Simulation summary

We ran TASK on P on Si's site with added H near the interface of HfO2/SiO2 on Si(001) (3.1 Å into the Si from interface 1, the upper (001) face of Si against SiO2) (remark: one site in one model; shallow levels aren't counted; the passivant doesn't stay bonded at the defect) and found that its stable charge q for E_V ≤ E_F ≤ E_C of Si is 0.00 e. When HCOO on Ru(101̄5) precovered with 1.8 ethylbenzene molecules per nm² (1.69 nm² cell, PhEt: ethylbenzene) is calculated with RPBE//rev-vdW-DF2 (remark: the same calculation in rev-vdW-DF2 missed its lab check on clean surfaces; the clean surface's cell may differ in width), the change in adsorption energy relative to the clean surface (positive = weaker binding) is -0.36 eV. When an O atom (of a hydroxyl; neighbours Zn at 1.98 Å (which has 4 O), Zn at 2.10 Å (3 O), In at 2.54 Å (6 O); H at 0.966 Å; 0.97 Å from the defect) at interstitial H (charge -1; as a hydroxyl; nearest metals Zn at 2.6 Å, Zn at 2.7 Å, In at 3.0 Å, Ga at 3.5 Å and In at 3.8 Å) in reduced-density amorphous InGaZnO₄ (ρ = 4.75 g cm⁻³) is calculated with r2SCAN ΔSCF (remark: a learned potential made the glass; the structure isn't a minimum in HSE06; metals trap two of the electrons, and in HSE06 such forms are almost never as stable as charge +1; includes a lasting rearrangement of the glass; without the cell's charged background, about 0.2 eV higher per unit of positive charge), the core-electron binding energy shift ΔCEBE of O 1s from the O mean in the defect-free film is 1.37 eV. When a Pd adatom on Ag(100) is calculated with transition-state theory on r2SCAN+rVV10 (remark: this method missed its lab check on barriers; the prefactor is assumed, and may be tenfold off), the surface exchange rate per path for the adatom at 25 °C is 160 s⁻¹, the surface exchange rate per path for the adatom at 100 °C is 18000 s⁻¹, the surface exchange rate per path for the adatom at 250 °C is 4.2e+06 s⁻¹ and the surface exchange rate per path for the adatom at 400 °C is 8.5e+07 s⁻¹. When one impact of a neutral 15 eV Ar atom on pristine (100) facet of TiN (incident along the normal, on a line that passes 1.08 Å from N at the top and 1.12 Å from Ti 0.2 Å below the top, slab at 0 K, at the moment of the greatest force on the projectile) is calculated with r²SCAN (remark: not checked against measurements; one trajectory, not a mean), the E_pot − E_pot(slab at rest, projectile at ∞) is 9.33 eV. We ran DD-RSH-CAM on vanadium (V, which isn't a vacancy) on Y's site in YAl3N4 (Cm) (an ordered alloy) (remark: this method missed its lab check) and found that its max. stable charge state q is 2 e and its lower end of the stable charge-state range is 0.00 e. When an Au substitutional on Ge (Au_Ge) in rutile GeO₂ (P4₂/mnm) (in its lowest form at each charge) is calculated with HSE06 (remark: the supercell may bias an open shell's anisotropy; not checked against measurements), the lowest principal elastic dipole moment at charge 0 (positive sign: defect expands the lattice) is 9.6 eV, the median of the three elastic dipole tensor eigenvalues for the defect with charge 0 (positive when the crystal tends to expand) is 15.5 eV and the largest principal value of the elastic dipole tensor in charge state 0 (positive for lattice expansion) is 20.0 eV. When the reaction SiH3CH3* → SiH2CH3* + H* on Si-terminated CoSi2(111) precovered with 3.6 CO per nm² (1.12 nm² cell) is calculated with rev-vdW-DF2 (remark: not checked against measurements), the reaction energy with each species adsorbed separately is -0.49 eV. When the transition state of the gas-phase ligand exchange MoH2Cp2 + SiCl4 → MoHCp2Cl + SiHCl3 (singlet path) is calculated with ωB97X-D3(BJ), the d(Mo–H) of the breaking bond is 2.22 Å, the MBO of the breaking Mo–H bond is 0.20, the d(Si–Cl) of the breaking bond is 2.35 Å, the MBO of the breaking Si–Cl bond is 0.67, the d(Mo–Cl) of the forming bond is 3.05 Å and the Mayer's bond order for the nascent molybdenum-chlorine bond is 0.33. We ran PBEsol ΔSCF on r2SCAN+rVV10 geometries on a Si atom (in Cl4Si2; bonded to 2 Cl and Si, and to O of the surface; one of 2 alike) of reacted Si2Cl6 (split into Cl4Si2 (on La and O) and 2 × Cl (on La)) on bare hexagonal La2O3(0001) (coverage 0.83 per nm²) (remark: its lab check passed, but had no case like this; other products may be lower; a little less sure, as it converged slowly) and found that its Si 2p3/2 core ionization energy (relative to the vacuum level of the surface with no adsorbate, calibrated using one experimental peak) is 106.56 eV. When a vacancy–B defect pair (V_Ge–B_Ge) in zincblende SiGe (an ordered alloy, net spin 0 μB at charge -1 and 1 μB at charge -2, in a metastable form at charge -1) is calculated with DD-r2SCAN (remark: the same atoms are lower as another defect; the spin is unsure; the pair isn't bound at some charges), the (-/2-) CTL above the VBM is 0.59 eV and the (-/2-) CTL below the CBM is 0.51 eV. We ran DD-PBE0 on HSE06 geometries on S on N's site next to a vacancy of N in wurtzite AlN (P63mc) (charge -1, spin 1/2, about C1 symmetry, nucleus: Al with 2 N at 1.97 to 2.00 Å, 1 S at 2.33 Å and 1 Al at 2.45 Å, 2.81 Å from the atom with the most spin) (remark: the isotropic part lacks core polarization) and found that its ²⁷Al isotropic hyperfine coupling constant is -26.6 MHz and its ²⁷Al anisotropic hyperfine constant b (A∥ = a + 2b) is 12.0 MHz. When interstitial Co in H-free amorphous SiOC at 9% C (charge -1, Fermi level at mid-gap, mean over cells' lowest sites) is calculated with r2SCAN+rVV10 on r2SCAN geometries (remark: not checked against measurements; the glass is a bond-switching model), the solution energy with respect to elemental bulk Co is 3.27 eV and the incorporation energy relative to an isolated Co atom is -1.63 eV. We ran LDA on polar orthorhombic (Pca21) HfO2 with Y on 12.5% of the cation sites and W on 6.25% of the cation sites (stress-free, one quasi-random Hf26Y4W2O64 cell, single domain, axis 1 the long one and 3 along the polarization as counted from fluorite) (remark: not checked against measurements) and found that its stress-form piezoelectric constant (e33) is -1.67 C/m², its stress-form piezoelectric constant (e31) is -1.61 C/m², its stress-form piezoelectric constant (e32) is -1.49 C/m², its stress-form piezoelectric constant (e15) is -0.19 C/m² and its stress-form piezoelectric constant (e24) is 0.69 C/m². We ran harmonic transition-state theory on rev-vdW-DF2 on SiH₂OCH₃* → CH₃O* + SiH₂* on the Si-terminated HfSi(210) surface (b < c < a) (remark: this method missed its lab check on barriers) and found that its log10 k_f(200 °C) in s⁻¹ is 8.6, its log10 k_f(300 °C) in s⁻¹ is 9.5, its log10 k_f(400 °C) in s⁻¹ is 10.1 and its log10 of the reverse rate constant in s⁻¹ at 300 °C, per site at unit coverages is 7.1. We ran rev-vdW-DF2 on an ordered monolayer of the thiol C10H5F17S (R-SH → RS* + ½ H2, R = 1H,1H,2H,2H-perfluorodecyl) on bare TiC(100) (3.57 molecules per nm², 2 per cell) and found that its tail gauche bond count is 0 per cell, its average number of bonds to the surface is 3 per molecule, its average S–C bond length (molecule–surface) is 1.82 Å and its average S–Ti bond length (molecule–surface) is 2.59 Å. We ran HISS on H interstitial in amorphous In-Ga-Zn-O (In:Ga:Zn = 5:1:6) (162-atom sample no. 2, Fermi level at the conduction band minimum, against ½H2) (remark: a learned potential made the glass; not checked against measurements) and found that its E_form (q = +1, most stable site) is -1.00 eV. We ran r²SCAN on interstitial Ti in amorphous SiO₂ (charge 0, mean over cells' lowest sites) (remark: this method missed its lab check; a learned potential made the glass) and found that its distance from Ti to its nearest neighbor is 1.88 Å. When interstitial Cl (Clᵢ) in cubic GaAs (charge +1) is calculated with r2SCAN + T-matrix (remark: not checked against measurements; the defect's scattering is probably a little low; a charged defect's resonance can depend on the cell's size; rough, as an atom is too loosely held to be harmonic), the f_res,min from the phonon scattering phase shifts, sharp or broad resonance is 1.2 THz. We ran LDA on r2SCAN+rVV10 geometries on a short-circuited metal-ferroelectric-metal capacitor with (001)-oriented Pca21 Hf₀.₅Zr₀.₅O₂ and RuAl(110) electrodes (8 cation planes thick, ordered alloy, CsCl-type RuAl strained to fit the film, abrupt single-domain model, polarization counted from cubic fluorite, with 1/2 N added for each outermost cation at its top interface, polarized toward the top interface) (remark: not checked against measurements) and found that its change in the top electron barrier on going from the stoichiometric to the off-stoichiometric interface is -0.24 eV. We ran TASK on r2SCAN geometries on anatase TiO2 (I41/amd) with Sb on 1.56% of the Ti sites (4.6×10²⁰ cm⁻³) (periodic array of neutral dopants, at the undoped r2SCAN lattice, no spin-orbit coupling) (remark: the same calculation in HSE06 missed its lab check) and found that its theoretical electron-induced band gap change in the pristine host (jellium model, equal carrier density) is 0.027 eV, its optical effective mass for the same electron doping modelled by a uniform neutralising background instead of dopants is 0.812 m_e and its bare free-carrier plasmon energy of the impurity-free host with the same number of added electrons in jellium is 0.881 eV. When SiHI₃* on tetragonal MoSi₂(110) (Mo/Si termination) is calculated with optB88-vdW//rev-vdW-DF2 (remark: the same calculation in rev-vdW-DF2 missed its lab check; some starts fell apart, so it may be short-lived), the ΔE_ads (negative for stable adsorption) is -3.07 eV and the formation energy (gas-phase references: HI, SiH₄, H₂) is -5.14 eV. When a Pd substitutional on Si (Pd_Si) in hafnon (HfSiO₄) is calculated with r²SCAN, the nearest-neighbour Pd–O distance, charge state -4 is 1.99 Å and the off-center distance of the Pd dopant, charge state -4 is 0.87 Å. We ran PBE0-D3(BJ)/SMD//B3LYP-D4 on aqueous Ge–H oxidation of Ge, modeled by the cluster GeH₂(GeH₃)-H, with ClO⁻ as the oxidizing agent (3 further explicit waters, etchant at 1 mol/L, one-step oxidation) (remark: this method missed its lab check; the change with temperature is unreliable; B3LYP-D4 and ωB97M-V disagree, so the saddle may be misplaced; only the oxidant's O transfer was searched, and its Cl transfer may be much faster; ωB97M-V's barriers for Ge and SiGe are far above those from measured etch rates) and found that its log10 of the reaction rate per bond in 1/s from the Eyring equation at 80 °C with 1 M etchant is -4.3.